Calculated properties

Compound, Space group, Theory, Remark, Exothermicity of the O2 uptake reaction [eV per molecule]
CuAlTeS, Cc, r2SCAN+rVV10, the crystal is unstable, 11.19